Simulation summary

Calculations on rhombohedral Pt₃Te₄ (0001)/cubic BaSnO₃ (100) with r2SCAN+rVV10 yield a smallest cross-interface atomic separation of 2.97 Å and an interface dipole (ID) of -0.340 eV.
Calculations on BaSnS3 (P21/c) with r2SCAN+rVV10 yield a bulk modulus K of 28 GPa.
With r2SCAN+rVV10, we obtain for α-Ta (110)/cubic SrF₂ (111), fit 3 a smallest cross-interface atomic separation of 2.10 Å and an interface dipole (ID) of 1.75 eV.
With HSE06+SOC, we obtain for Ge₁₋ₓSnₓ (x = 0.125)/Si₁₋ₓSnₓ (x = 0.09375), (001) orientation, at the in-plane lattice constant of Ge a conduction band offset (second layer relative to the first layer) of -0.500 eV and a valence band offset (first layer relative to the second layer) of 0.678 eV.
Calculations on R3m Sb2TeSe2(0001) on P42/nmc ZrO2(101) with r2SCAN+rVV10 yield a separation work of 0.324 J/m², a smallest cross-interface atomic separation of 3.23 Å and an interface dipole (ID) of -0.0928 eV.
With r2SCAN+rVV10, we obtain for Fm-3m Pt(100) on Im-3m Fe(100), fit 3 a separation work of 6.27 J/m², a smallest cross-interface atomic separation of 2.57 Å and a contact potential across the interface of 1.95 eV.
With r2SCAN+rVV10, we obtain for α-W (100)/orthorhombic Si₂CN₄ (100) a smallest cross-interface atomic separation of 2.09 Å and an interface dipole (ID) of -0.320 eV.
Calculations on hexagonal NbN (101̄0) on top of layered LiNbO₂ (0001) with r2SCAN+rVV10 with HSE06 band edges (remark: this method failed a lab check: a barrier's change between two metals on one substrate) yield a barrier height Φ_Bn of 2.20 eV and a barrier height Φ_Bp of 0.160 eV.
With r2SCAN+rVV10, we obtain for P-421c Pd4Se(001) on Fm-3m NdSb(100) a separation work of 2.39 J/m², a smallest cross-interface atomic separation of 2.53 Å and a contact potential across the interface of 0.771 eV.
Calculations on Pm-3m HoHg(110) on Fd-3m HfMo2(110) with r2SCAN+rVV10 yield a separation work of 3.46 J/m², a smallest cross-interface atomic separation of 2.69 Å and a contact potential across the interface of -0.347 eV.
With r2SCAN+rVV10 with HSE06 band edges, we obtain for Fm-3m YSb(100) on Pnma YF3(010) (remark: this method failed a lab check: a barrier's change between two metals on one substrate) a barrier height Φ_Bn of 2.92 eV and a barrier height Φ_Bp of 7.40 eV.
Calculations on F-43m SiC(110) on R-3m NaHF2(11-20) with r2SCAN+rVV10 with HSE06 band edges yield a valence band offset (film relative to the substrate) of 5.54 eV and a conduction band offset (film relative to the substrate) of -1.65 eV.
With r2SCAN+rVV10 with HSE06 band edges, we obtain for half-Heusler NbFeSb (110) deposited on trigonal SrMg₂Bi₂ (0001) a valence band offset (film relative to the substrate) of -0.549 eV and a conduction band offset (film relative to the substrate) of 0.142 eV.
Calculations on tetragonal Zr₅Te₄ (100)/fcc Cu (110), fit 3 with r2SCAN+rVV10 yield a separation work of 1.22 J/m², a smallest cross-interface atomic separation of 2.51 Å and a contact potential across the interface of -1.09 eV.
With r2SCAN+rVV10 with HSE06 band edges, we obtain for orthorhombic BaMgF₄ (010) deposited on cubic Ge (100), fit 2 a valence band offset (film relative to the substrate) of -6.43 eV and a conduction band offset (film relative to the substrate) of 2.36 eV.
With r2SCAN+rVV10, we obtain for Pm-3m RbMnF3(100) on Fm-3m SrS(100) a separation work of 1.34 J/m², a smallest cross-interface atomic separation of 2.42 Å and an interface dipole (ID) of 0.0359 eV.
Calculations on Fm-3m PbS(111) on P-6m2 InSe(0001) with r2SCAN+rVV10 with HSE06 band edges yield a valence band offset (film relative to the substrate) of 1.29 eV and a conduction band offset (film relative to the substrate) of 0.631 eV.
With r2SCAN+rVV10, we obtain for α-Li₂O (111)/cubic Ge (100) a separation work of 0.525 J/m², a smallest cross-interface atomic separation of 1.85 Å and an interface dipole (ID) of -2.15 eV.
With r2SCAN+rVV10 with HSE06 band edges, we obtain for orthorhombic Cs₂S₃ (010) deposited on monoclinic ScTaO₄ (110) a valence band offset (film relative to the substrate) of 2.78 eV and a conduction band offset (film relative to the substrate) of -0.600 eV.
Calculations on I4/mmm Pt2Si(101) on Cmcm Al2TiO5(010) with r2SCAN+rVV10 yield a smallest cross-interface atomic separation of 1.70 Å and an interface dipole (ID) of -0.346 eV.
Calculations on orthorhombic perovskite CaMnO₃ (100)/monoclinic ZrS₃ (001) with r2SCAN+rVV10 yield a separation work of 0.413 J/m², a smallest cross-interface atomic separation of 3.11 Å and an interface dipole (ID) of 0.316 eV.
With r2SCAN+rVV10, we obtain for tetragonal Pb₂ZrTiO₆ (110) [perovskite (100)]/B1 MgO (100) a separation work of 2.17 J/m², a smallest cross-interface atomic separation of 2.08 Å and an interface dipole (ID) of 0.287 eV.
Calculations on tetragonal MoSi₂ (001)/tetragonal BaZrN₂ (001) with r2SCAN+rVV10 yield a smallest cross-interface atomic separation of 3.24 Å and an interface dipole (ID) of 2.25 eV.
With r2SCAN+rVV10, we obtain for Pm-3m TbZn(111) on P-3m1 Ag2BaS2(0001) a smallest cross-interface atomic separation of 2.60 Å and an interface dipole (ID) of -1.13 eV.